Calculated properties

crystal, space group, case, measured, functional, VBM depth below vacuum [eV]
SnCdP2 chalcopyrite(101), -, "outermost layer a half-occupied layer of P, subsurface Cd, P and Sn, from the bulk band edges", -, r2SCAN+rVV10, 4.90
chalcopyrite-type ZnSiP2(101), -, "outermost layer a half-occupied layer of P, subsurface Zn, from the bulk band edges", -, HSE06, 5.42
Y3TaO7, Cmcm, "(110) surface, ending in half a plane of O over 2 O and Y, from the bulk band edges", -, HSE06, 6.97
BaAg2CuV2O8, P-1, "(010) surface, ending in O over O, Ag and AgVO, from the bulk band edges", -, r2SCAN, 6.56
Cu3V2O11(100), "C2/m, monoclinic", "outermost layer 2 O, subsurface 4 Cu, from the bulk band edges", -, r2SCAN, 6.32
ScSe2(20-1), "C2/m, monoclinic", "outermost layer Se, subsurface ScSe, from the bulk band edges", -, r2SCAN, 5.43
Al2Ca3As4(110), "C2/c, monoclinic", "outermost layer Ca, subsurface As, from the bulk band edges", -, r2SCAN, 3.50
LaZn2PN4, I-42m, "(101) surface, ending in half a plane of La over N, from the bulk band edges", -, HSE06, 3.33
Sn2BaO3(010), "C2/c, monoclinic", "outermost layer 2 Sn, subsurface 2 O, from the bulk band edges", -, r2SCAN, 3.81
BaGe7P12(02-21), "R-3, rhombohedral", "outermost layer P, subsurface Ge, from the bulk band edges", -, HSE06, 5.34
BaCu2GeS4, P3121, "(10-10) surface, ending in half a plane of S over Ge, from the bulk band edges", -, HSE06, 5.32
Ta3O7F(100), "Cmmm, orthorhombic", "outermost layer 2 O, subsurface Ta3O3F, from the bulk band edges", -, HSE06, 8.49
4H-ZnS(21-30), -, "outermost layer a half-occupied layer of Zn2S2, subsurface ZnS, from the bulk band edges", ZnS (phase not stated): ionisation energy 7.5 eV (photothreshold), r2SCAN, 6.30
AlInBa2Se5(010), "Cmc2_1, orthorhombic", "outermost layer In, subsurface Se, from the bulk band edges", -, HSE06, 6.21
SrRuF6, P-1, "(10-1) surface, ending in F over F and F, from the bulk band edges", -, r2SCAN, 6.92
CuGdO2(10-12), "P6_3/mmc, hexagonal", "outermost layer a half-occupied layer of O, subsurface a half-occupied layer of O and CuO, from the bulk band edges", -, HSE06, 5.65
Cu2Ba2O3(111), "C2/m, monoclinic", "outermost layer O, subsurface Cu, from the bulk band edges", -, HSE06, 4.66
LaY3O6, C2, "(001) surface, ending in LaO2 over YO, from the bulk band edges", -, r2SCAN, 4.91
GaCdSbSe(01-18), "R3m, rhombohedral", "outermost layer Se, subsurface CdGaSb, from the bulk band edges", -, HSE06, 5.27
CuGa2AsTe2, I-4m2, "(116) surface, ending in CuGa2AsTe2 over CuGa2AsTe2, from the bulk band edges", -, r2SCAN+rVV10, 4.70
Cr2GaNaO8(110), "C2/m, monoclinic", "outermost layer a half-occupied layer of O, subsurface Cr, a half-occupied layer of O and 2 O, from the bulk band edges", -, HSE06, 10.34
ordered Cd0.5Zn0.5Se(010), "Pmn2_1, orthorhombic", "outermost layer Zn, subsurface Se, from the bulk band edges", -, HSE06, 6.24
ordered CdTe0.2S0.8(001), "I-4m2, tetragonal", "outermost layer a half-occupied layer of Cd, subsurface S, Cd, S, Cd, S, Cd and S, from the bulk band edges", -, r2SCAN+rVV10, 5.37
LiHF2(01-12), "R-3m, rhombohedral", "outermost layer F, subsurface LiH, from the bulk band edges", -, r2SCAN, 9.36